## zinc cadmium nickel oxide ZnCdNi4O8 in I-4m2
DFT-PBE results
density of states N(E) averaged over approximately EF ± 0.4 eV: 0.489 states/eV per atom
spin polarisation in the vicinity of the Fermi level: 82.82 %
largest on-site spin moment: 0.772 Bohr magnetons

## CuZn2O3 in P63mc
DFT-PBE results
remark: doubtful
density of states N(E) averaged over approximately EF ± 0.4 eV: 0.507 states/eV per atom